Task: estimate the DFT (PBEsol) result for the band of the rock of CH3 bonded to Si (mixed with the antisymmetric Si-C stretch of CH3 bonded to Si; the 3rd highest in wavenumber of 3 such; 2 modes per cell) at the reacting site before the step O-SiMe3* + SiCl4 → O-SiCl3* + SiMe3Cl (earlier: SiMe3(NMe2) binds at O-H and loses NMe2 as HNMe2) on hydroxylated (101) face of α-cristobalite SiO₂ with 4.9 OH nm⁻² present as single silanols (1.6 nm² cell) (remark: such values missed their lab check in r2SCAN+rVV10; less sure, as it couples to atoms that were held).
Answer: harmonic wavenumber (intensity-weighted mean) 641 cm-1